Simulation summary

interfacial P replacing Sc in the CSL-matched Al3Sc/3C-SiC (111)/(111) interface with Si-terminated 3C-SiC (lowest-energy site, one solute atom per 1.16 nm², 4:13 surface unit cell match, twist angle 13.9°, SiC strain 4.1% and 4.1%) was studied in r2SCAN (remark: an idealized interface, with no sites tried inside the SiC), where its closest P-Si separation at the solute atom equals 2.22 angstrom, its closest P-Al separation at the solute atom equals 2.57 angstrom, its Bader charge on the P solute atom equals -1.91 e, its Hirshfeld-projected local moment on the P impurity atom equals 0.00 μ_B and its Voronoi volume of the P solute equals 16.5 Å³.
substitutional P on an Mo site at the coincidence interface between tetragonal MoSi2(110) and Ru(0001) (most stable site, 1 solute atom per 1.24 nm² of interface area, commensurate at 7:19 surface cells, rotation 4.2°, ε(Ru) = 1.6% and 1.3%) was studied in r2SCAN (remark: an idealized interface, with no sites tried inside the Ru), where its closest P-Si separation at the solute atom equals 2.40 angstrom, its closest P-Ru separation at the solute atom equals 2.52 angstrom, its closest P-Mo separation at the solute atom equals 2.61 angstrom, its Bader charge on the P solute atom equals -1.07 e and its Voronoi volume of the P solute equals 14.4 Å³.